r2SCAN+rVV10 gives an O atom (in C6H20Hf2N3O3; bonded to H and 2 Hf) of the adsorbed product of the step Hf-O-H* + Hf(NMe2)4 → Hf-O-Hf(NMe2)3* + HNMe2 (earlier: HfCl4 binds at O-H and loses Cl as HCl, then H2O replaces the grafted group's Cl with OH, releasing HCl (three times)) on α-cristobalite SiO2(101) surface with 4.9 single silanol groups per nm² (coverage 0.61 per nm²) (remark: the product may have lower forms) a bond length O-H of 0.96 Å, a shortest bond length O-Hf of 2.03 Å, a longest bond length O-Hf of 2.34 Å and a height above the adsorbate-free surface's top heavy atom of 2.5 Å.

r2SCAN+rVV10 gives a surface O atom (bonded to H and Al, and to W of the adsorbate; 0.6 Å below the adsorbate-free surface's top heavy atom) beside reacted W(NtBu)2(NMe2)2 (turned into C12H31N4W (with H from the slab, on O)) on OH-terminated amorphous Al2O3 (7.2 OH nm⁻²) (coverage 0.45 per nm²) (remark: one small patch, and a learned potential made the glass; the surface is metastable, as it has a lower form; other products may be lower) a bond length O-H of 0.96 Å, a bond length O-Al of 1.90 Å and a bond length O-W (to the adsorbate) of 2.15 Å.

r2SCAN+rVV10 gives an O atom (in C4H13HfN2O; bonded to H and Hf) of the adsorbed product of the step O-Hf(NMe2)3* + H2O → O-Hf(NMe2)2(OH)* + HNMe2 (earlier: Hf(NMe2)4 binds at O-H and loses NMe2 as HNMe2) on monoclinic HfO2(-111) hydroxylated to 2.3 bridged and 2.3 terminal OH groups/nm² (coverage 0.76 per nm²) (remark: the product may have lower forms) a bond length O-H of 0.95 Å, a bond length O-Hf of 1.94 Å and a height above the adsorbate-free surface's top heavy atom of 2.7 Å.